{"compound": "Pt₂SrAs₂", "space_group": "P4/nmm", "system": "ε_biax = +1.5% in the (001) plane", "method": "DFT (PBEsol)", "DOS near EF (about ±0.2 eV) [states/eV per atom]": 0.601, "total energy per atom referenced to zero strain [meV per atom]": 3.256, "average in-plane stress (σxx + σyy)/2 (tensile > 0) [GPa]": 1.571}
{"compound": "Sc5YN6", "space_group": "C2/m", "method": "DFT (PBE)", "remark": "doubtful: it includes the strain energy of another functional's geometry", "enthalpy of formation [eV/atom]": -1.87}
{"compound": "TeMoO₆", "space_group": "P4/mbm", "method": "DFT-LDA", "lowest optical phonon frequency at Γ (imaginary shown as negative) [cm-1]": -319.0}
{"compound": "Ni₄ErY₃Sb₄", "space_group": "P4̄3m", "method": "MACE-MPA-0 (machine-learned potential)", "cell volume per atom [Å³ per atom]": 21.5}
{"compound": "CdZnGe4O10", "space_group": "Amm2", "system": "-2.4% biaxial strain in the (001) plane, other dimensions held", "method": "r2SCAN meta-GGA", "remark": "doubtful", "direction-averaged hole mass mh (harmonic mean) [m_0]": 1.262}
{"compound": "Sn₃Si₇", "space_group": "R3m", "system": "ε_biax = -2.4% in the (0001) plane", "method": "GFN1-xTB (tight binding)", "total energy per atom referenced to zero strain [meV per atom]": 12.51, "average in-plane stress (σxx + σyy)/2 (tensile > 0) [GPa]": -3.426}
{"compound": "W2MoO9", "space_group": "Cmmm", "system": "-1.2% uniaxial strain along [010]", "method": "DFT (PBEsol)", "d_max from W to its first coordination shell [Å]": 1.912, "average transverse strain [%]": 0.167}
{"compound": "Ga₄In₄SSe₇", "space_group": "P3m1", "method": "DFT-LDA", "electron effective mass [m_0]": 0.08}